First-principles data

[r2SCAN+rVV10] melt-quenched amorphous germanium-selenium (33.3 at.% Ge and 66.7 at.% Se) (remark: a learned potential made the glass): ⟨Z*⟩ of Ge = 2.36 e, ⟨Z*⟩ of Se = -1.18 e